Calculated properties

Formula & Space group & Case & Functional & Remark & Result \\
\hline
diamond-cubic Ge & Fd-3m & As on Ge's site next to a vacancy of Ge, net spin 1 μB at charge -2 and 0 μB at charge -3 & HISS & such values missed their lab check & vertical photoluminescence energy for electron capture at charge -2 0.13 eV; vertical photoionization energy for electron emission from charge state -3 0.36 eV; E_em for hole capture at q = -3 (vertical, if radiative) 0.70 eV; vertical absorption energy for exciting a valence band electron to the defect at charge -2 0.93 eV \\
beta-Si3N4 & P63/m & Mg on Si's site next to interstitial H, net spin 1 μB at charge -2 and 0 μB at charge -3 & HISS & one charge is never the lowest (negative U); it has rearranged away from the named sites; the pair isn't bound at some charges; such values missed their lab check & vertical photoluminescence energy for electron capture at charge -2 0.52 eV; vertical photoionization energy for electron emission from charge state -3 4.75 eV; E_em for hole capture at q = -3 (vertical, if radiative) 1.88 eV; vertical absorption energy for exciting a valence band electron to the defect at charge -2 6.10 eV \\
diamond cubic Si & Fd-3m & As on Si's site next to Sb on Si's site, net spin 0 μB at charge +2 and 1 μB at charge +1 & DD-r2SCAN & the pair isn't bound at some charges; such values missed their lab check & vertical photoluminescence energy for electron capture at charge +2 0.38 eV; vertical photoionization energy for electron emission from charge state +1 0.54 eV; E_em for hole capture at q = +1 (vertical, if radiative) 0.61 eV; vertical absorption energy for exciting a valence band electron to the defect at charge +2 0.77 eV \\
beta-Ga2O3 & C2/m & Sr on Ga's site, on the Ga site with 6 O neighbours at a mean 2.00 Å, net spin 1 μB at charge 0 and 0 μB at charge -1 & DD-r2SCAN & the same atoms are lower as another defect; the host also self-traps holes; such values missed their lab check & E_em for hole capture at q = -1 (vertical, if radiative) 0.45 eV; vertical absorption energy for exciting a valence band electron to the defect at charge 0 3.03 eV \\